When rhombohedral YCaSeS [No. 160] is calculated with PET-MAD-S 1.6 (machine-learned potential), the formation energy is -2.2 eV/atom.